DFT results

DFT-r2SCAN run on Sr3Ca2Mg4 [#164] finished: states at the Fermi level = 0.91 per eV per atom
DFT-r2SCAN run on SrGa3(BO3)4 [R32] finished: states at the Fermi level = 0.16 per eV per atom
DFT-r2SCAN run on Tm5Ir4Ge10 [#127] finished: states at the Fermi level = 0.33 per eV per atom
DFT-r2SCAN run on Y3HfGa12 [P4/mmm] finished: states at the Fermi level = 0.36 per eV per atom
DFT-r2SCAN run on CaLa2YFe [#123] finished: states at the Fermi level = 0.87 per eV per atom
r2SCAN+rVV10 run on Ba3PdO [#15] finished: states at the Fermi level = 0.53 per eV per atom
DFT-r2SCAN run on Mn4ZnC2As [#187] finished: states at the Fermi level = 0.27 per eV per atom
DFT-r2SCAN run on Sr2GaSi [#38] finished: states at the Fermi level = 0.37 per eV per atom